DFT results

(001) Ni3GeSi2 surface in P2_1/m, 7.9 Å thick | r2SCAN+rVV10 | density of states N(E) averaged over approximately E_F ± 0.2 eV: 0.433 states/eV per atom
ordered Sr0.2Ca0.8S in C2/m, neutral Li interstitial defect, simulation box of 30 atoms | GGA-PBEsol | calculated largest energy gap near the Fermi level: 2.256 eV | calculated HOMO-LUMO gap: 0.000 eV
copper silver titanium telluride CuAg3TiTe4 in I222 | HSE06 | median of the energy distribution of optical transitions: 4.195 eV | E_mix (ref. Cu4TiTe4 and Ag4TiTe4, both I-42m): -11.20 meV/atom
ordered Ta2.5Nb1.5N3 in C2/m | TM (remark: doubtful: it includes the strain energy of another functional's geometry) | E_mix (ref. Nb4N3 and Ta4N3, both I4/mmm): 4.421 meV/atom
hafnium antimonide HfSb2 in I4/mcm, (101) surface, 6.8 Å thick | GGA-PBEsol | calculated energy band gap: 0.0 eV
Ge4SiC in I-4m2, Al atom occupying a Ge lattice site (next to 2 C and 2 Ge), 1 out of 20 | HSE06 | density of states N(E) averaged over approximately E_F ± 0.4 eV: 0.103 states/eV per atom
Sr3HfFe2O9 in P-3m1 | SevenNet-0 (machine-learned potential) | elastic stiffness constant C44: 35.41 GPa | Voigt-Reuss-Hill Poisson ratio ν_VRH: 0.334 | polycrystalline longitudinal sound velocity: 5.189 km/s | transverse elastic wave velocity in the polycrystal: 2.593 km/s | Debye temperature Θ_D from the average sound velocity: 371.7 K
Ag-In-Ga compound Ag3InGa3 in P6_3/mmc, (0001) surface, 9.5 Å thick | GGA-PBEsol (remark: doubtful) | density of states N(E) averaged over approximately E_F ± 0.2 eV: 0.334 states/eV per atom
lanthanum titanium iridium germanide La2TiIr4Ge3 in C222, Mn atom occupying an Ir lattice site (site 1 of 3), 1 out of 12 | r2SCAN+rVV10 | ΔE_sub: 0.9 eV
Nb-Ir-Al compound NbIr4Al5 in P4/mmm, Sn atom occupying an Al lattice site (site 3 of 3), 1 out of 20 | r2SCAN+SOC (remark: doubtful: it includes the strain energy of another functional's geometry) | ΔE_sub: 3.3 eV
Rh-Al compound RhAl8 in I4/mmm, (001) surface, 7.9 Å thick | r2SCAN+SOC | workfunction: 4.4 eV
CsLiCuAgBr4 in C2 | MACE-MPA-0+D3(BJ) (machine-learned potential) | cell volume per atom: 31 Å3/atom
calcium lead iodide Ca2PbI6 in P-31m, isolated sheet, number of layers: 1 | vdW-DF3-opt1 | directional harmonic mean hole mass ⟨1/m_h*⟩⁻¹: 1.406 mₑ
Mn-Hg compound Mn2Hg5 in P4/mbm, (100) surface, 4.9 Å thick | r²SCAN | workfunction: 4.1 eV
cesium calcium indium bromide CsCaInBr6 in P312 | HSE06 | a-axis length: 7.318 Å | length of lattice vector c: 8.107 Å
calcium manganese chloride CaMnCl6 in C2, neutral Cl vacancy (site 2 of 3), 32 atoms per supercell, pure elements as reference | r²SCAN (remark: doubtful: it includes the strain energy of another functional's geometry) | E_form: 0.9 eV